Calculated properties

When the etch step (*NH)(*O)2SiF + HCl(g) → (*O)2SiClF···*NH2 (HCl adding across the Si-N back bond; NH in place of one of the site's O neighbours) on silanol-terminated alpha-cristobalite SiO2 (101) surface, 4.9 OH nm⁻², all single silanols (1.63 nm² surface cell) is calculated with r2SCAN+rVV10, the Si-Cl separation at the saddle point (bond formed in the reaction) is 2.66 Å, the N-H separation at the saddle point (bond formed in the reaction) is 1.05 Å, the Cl-H separation at the saddle point (bond broken in the reaction) is 2.11 Å and the lower bound on the imaginary frequency of the transition state is 87 cm^-1.
When the etch step (*Si)2(*SiCl)SiCl → (*Si)2SiCl2 + *Si (Cl moving from its neighbour; once the site has reacted with 1 Cl2) on bare Si(100) slab with p(2×2) buckled dimer rows (1.18 nm² surface cell) is calculated with r2SCAN+rVV10, the Si-Cl separation at the saddle point (bond formed in the reaction) is 2.15 Å, the Si-Cl separation at the saddle point (bond broken in the reaction) is 2.90 Å and the lower bound on the imaginary frequency of the transition state is 24 cm^-1.
When the etch step (*Ge)(*GeCl)(*Si)SiCl → the surface without it + SiCl2(g) (SiCl2 leaving, with its neighbour's Cl) on 2×1-reconstructed Si0.5Ge0.5(100) surface, one Cl per dimer atom (1.22 nm² surface cell) is calculated with r2SCAN+rVV10 (remark: one random arrangement of the alloy; the saddle covers only part of the step), the Si-Cl separation at the saddle point (bond formed in the reaction) is 2.46 Å, the Ge-Cl separation at the saddle point (bond broken in the reaction) is 2.36 Å, the Si-Ge distance at the transition state, a bond that the reaction breaks, shorter of two is 2.39 Å, the Si-Ge interatomic distance at the saddle point, longer of two bonds the reaction breaks is 3.91 Å, the Si-Si distance at the transition state, a bond that the reaction breaks is 3.36 Å and the lower bound on the imaginary frequency of the transition state is 61 cm^-1.
When the reaction Si2Cl6 → Si2Cl3* + Cl* + Cl* + Cl* (in which further bonds part too) on bare W(110) (1.13 nm² cell) is calculated with r2SCAN+rVV10, the dTS(Si–Cl) of the bond cleaved in the reaction is 2.07 Å, the lower bound on the imaginary frequency of the transition state is 119 cm^-1 and the ZPE correction to ETS (reference: separated reactants) is -0.01 eV.